Calculated properties

We ran GGA-PBE on the (010) facet of AgLiTa₂Te₆ (C2/m) (film thickness 5.5 Å) (remark: doubtful: it includes the strain energy of another functional's geometry) and found that its surface formation energy is 0.61 J/m².
When the (100) facet of LaMnSi (P4/nmm) (film thickness 10.0 Å) is calculated with AM05, the magnetic moment per atom is 0.57 μB per atom.
When the (0001) surface of hcp Ni (P63/mmc) (8.0 Å film) is calculated with GGA-PBE, the electron work function is 5.15 eV. Experiment gives Ni (Fm-3m) a work function of 5.04 eV.
We ran GGA-PBE on the (010) facet of Ge₂MoSi₂W (Cmmm) (film thickness 4.0 Å) and found that its nearest-neighbor distance averaged over all atoms is 2.564 Å, its height difference between the highest and lowest nuclei in the film is 2.707 Å and its shortest interatomic distance is 2.394 Å.
When the (100) facet of AlAs₄Ga₄P (I4̄m2) (film thickness 8.0 Å) is calculated with HSE06, the conduction band minimum below the vacuum level is 3.81 eV.
When Br_{Te} (next to 1 Cd and 3 Mg) in CdMgTe₂ (P3m1) (site fraction 1/18) is calculated with r²SCAN, the theoretical largest gap near E_F is 1.669 eV and the theoretical E_gap (HOMO-LUMO) is 0.000 eV.
When a neutral N vacancy in Nb2CN (R-3m) (28-atom cell, from the pure elements) is calculated with r2SCAN+SOC (remark: doubtful: it includes the strain energy of another functional's geometry), the formation energy E_f is 1.49 eV.
We ran LDA on AuInTe₂ (P3m1) and found that its D(E) averaged from about 0.2 eV below to about 0.2 eV above E_F is 0.245 states/eV per atom.